Calculated properties

We ran MACE-MPA-0 (machine-learned potential) on As4 Ca3 Hg4 Mg1 (No. 1) (remark: doubtful: the cell and its end members may not have kept one structure) and found that its CaHgAs–MgHgAs mixing energy (C2/m endmembers as reference) is 36.24 meV per atom.